Computed values

Crystal, Space group, Functional, Theoretical density [g/cm3], Average nearest-neighbour interatomic distance [Å], Cell length a [Å], c-axis lattice parameter [Å], Average nearest-neighbor distance at the 4-coordinate Ge site [Å]
GeSi5C6, "P3m1, no. 156", PBE, 3.663, 1.902, 3.121, 15.32, 1.954